Q: What does DFT-r2SCAN give for Y3Na3TeS8 (space group R-3m, #166)?
A: The occupation n_4d per Y atom is 1.7, the occupation n_5s per Te atom is 2.0, the occupied Te 5s band center relative to the valence band maximum is -10.84 eV, the occupation n_5p per Te atom is 2.9, the occupation n_3p per S atom is 4.8 and the occupied S 3p band center relative to the valence band maximum is -2.01 eV.

Q: What does DFT-r2SCAN give for Na3B6O10Br (space group Pnma, #62)?
A: The occupation n_2p per B atom is 1.1, the occupied B 2p band center relative to the valence band maximum is -5.79 eV, the occupation n_2p per O atom is 4.9, the occupied O 2p band center relative to the valence band maximum is -3.70 eV, the occupation n_4p per Br atom is 5.7 and the occupied Br 4p band center relative to the valence band maximum is -0.28 eV.

Q: What does DFT-r2SCAN give for AgNa3Cl4 (space group I4/mmm, #139)?
A: The occupation n_4d per Ag atom is 9.9, the occupied Ag 4d band center relative to the valence band maximum is -2.11 eV, the occupation n_3p per Cl atom is 5.7 and the occupied Cl 3p band center relative to the valence band maximum is -2.92 eV.

Q: What does DFT-r2SCAN give for Pd2Fe2Ti3As4 (space group Pm, #6)?
A: The occupation n_3d per Ti atom is 2.9, the barycentre of the filled part of the Ti 3d band referenced to the Fermi energy is -2.22 eV, the occupation n_3d per Fe atom is 6.8, the barycentre of the filled part of the Fe 3d band referenced to the Fermi energy is -2.82 eV, the occupation n_4d per Pd atom is 9.2 and the barycentre of the filled part of the Pd 4d band referenced to the Fermi energy is -3.72 eV.

Task: estimate the DFT-r2SCAN result for Rh3Ni2V3 (space group Pmmm, #47).
Answer: occupation n_3d per V atom 3.9, barycentre of the filled part of the V 3d band referenced to the Fermi energy -2.10 eV, occupation n_3d per Ni atom 8.8, barycentre of the filled part of the Ni 3d band referenced to the Fermi energy -2.21 eV, occupation n_4d per Rh atom 8.3 and barycentre of the filled part of the Rh 4d band referenced to the Fermi energy -3.39 eV

Task: estimate the DFT-r2SCAN result for La2LiHO3 (space group Immm, #71).
Answer: occupation n_1s per H atom 1.3 and occupied H 1s band center relative to the valence band maximum -2.16 eV

Task: estimate the r²SCAN+rVV10 result for Rh3Ba8S (space group R-3m, #166).
Answer: occupation n_5p per Ba atom 6.0, barycentre of the filled part of the Ba 5p band referenced to the Fermi energy -13.96 eV, occupation n_4d per Rh atom 9.1, barycentre of the filled part of the Rh 4d band referenced to the Fermi energy -1.70 eV, occupation n_3p per S atom 5.5 and barycentre of the filled part of the S 3p band referenced to the Fermi energy -3.59 eV

Q: What does DFT-r2SCAN give for HfNiRhCu (space group Pmmm)?
A: The occupation n_5d per Hf atom is 3.1, the barycentre of the filled part of the Hf 5d band referenced to the Fermi energy is -3.90 eV, the occupation n_3d per Ni atom is 8.9, the barycentre of the filled part of the Ni 3d band referenced to the Fermi energy is -2.42 eV, the occupation n_4d per Rh atom is 8.4 and the barycentre of the filled part of the Rh 4d band referenced to the Fermi energy is -3.54 eV.

Q: What does DFT-r2SCAN give for Ga2Zn2Au5 (space group C2/m, #12)?
A: The occupation n_4p per Ga atom is 2.3 and the barycentre of the filled part of the Ga 4p band referenced to the Fermi energy is -4.02 eV.

Q: What does DFT-r2SCAN give for Ga9Co2Y3 (space group Immm, #71)?
A: The occupation n_4d per Y atom is 2.2, the barycentre of the filled part of the Y 4d band referenced to the Fermi energy is -2.69 eV, the occupation n_3d per Co atom is 7.9, the barycentre of the filled part of the Co 3d band referenced to the Fermi energy is -1.85 eV, the occupation n_4s per Ga atom is 1.0 and the barycentre of the filled part of the Ga 4s band referenced to the Fermi energy is -7.23 eV.

Task: estimate the r²SCAN+rVV10 result for ScAgI4 (space group P2/m, #10).
Answer: occupation n_4d per Ag atom 9.9, occupied Ag 4d band center relative to the valence band maximum -3.01 eV, occupation n_3d per Sc atom 1.6, occupation n_5p per I atom 5.4 and occupied I 5p band center relative to the valence band maximum -2.60 eV

Task: estimate the DFT-r2SCAN result for Pt3NiCa2Ge4 (space group P-4m2, #115).
Answer: occupation n_3d per Ni atom 8.9, barycentre of the filled part of the Ni 3d band referenced to the Fermi energy -1.83 eV, occupation n_5d per Pt atom 9.0, barycentre of the filled part of the Pt 5d band referenced to the Fermi energy -4.07 eV, occupation n_4s per Ge atom 1.5 and barycentre of the filled part of the Ge 4s band referenced to the Fermi energy -9.18 eV

Q: What does DFT-r2SCAN give for IrCdAsO6 (space group P-31c, #163)?
A: The occupation n_4d per Cd atom is 9.9, the barycentre of the filled part of the Cd 4d band referenced to the Fermi energy is -7.35 eV, the occupation n_5d per Ir atom is 6.4, the barycentre of the filled part of the Ir 5d band referenced to the Fermi energy is -4.38 eV, the occupation n_4s per As atom is 0.7 and the barycentre of the filled part of the As 4s band referenced to the Fermi energy is -10.33 eV.

Q: What does r²SCAN+rVV10 give for C15H8Br2N2 (space group P-1)?
A: The occupation n_4p per Br atom is 5.0 and the occupied Br 4p band center relative to the valence band maximum is -2.50 eV.

Q: What does DFT-r2SCAN give for HfZnSr2S5 (space group Cmc21, #36)?
A: The occupation n_3d per Zn atom is 10, the occupied Zn 3d band center relative to the valence band maximum is -6.09 eV, the occupation n_5d per Hf atom is 2.6, the occupation n_3p per S atom is 5.1 and the occupied S 3p band center relative to the valence band maximum is -2.10 eV.

Q: What does DFT-r2SCAN give for La4CO3 (space group Cmmm)?
A: The occupation n_5d per La atom is 1.6, the barycentre of the filled part of the La 5d band referenced to the Fermi energy is -2.92 eV, the occupation n_4f per La atom is 0.2, the barycentre of the filled part of the La 4f band referenced to the Fermi energy is -2.75 eV, the occupation n_2p per C atom is 3.1 and the barycentre of the filled part of the C 2p band referenced to the Fermi energy is -1.60 eV.